Calculations on the lithium fluoride LiF₂ (C2/m) with r²SCAN+rVV10 yield a net moment of 0.0 μB/atom.
With DFT-r2SCAN, we obtain for the cobalt nickel beryllium silicide CoNiBeSi (F-43m) a net moment of 0.3 μB/atom.
Calculations on the Ag-Sn compound Ag₃Sn (Pm-3m) with DFT-r2SCAN yield a net moment of 0.0 μB/atom.
Calculations on the barium silver copper telluride BaAg₂CuTe₃ (P4/nmm) with DFT-r2SCAN yield a net moment of 0.0 μB/atom.
Calculations on the sodium copper telluride NaCuTe (P6₃/mmc) with r²SCAN+rVV10 yield a net moment of 0.0 μB/atom.
Calculations on the potassium beryllium tin antimonide K₂BeSnSb₂ (P-6m2) with DFT-r2SCAN yield a net moment of 0.0 μB/atom.
Calculations on BaPdTi2O6 (Cmmm) with r²SCAN+rVV10 yield a net moment of 0.0 μB/atom.
Calculations on Li₅Mn₂O₂F₅ (I4/mmm) with r²SCAN+U yield a net moment of 0.0 μB/atom.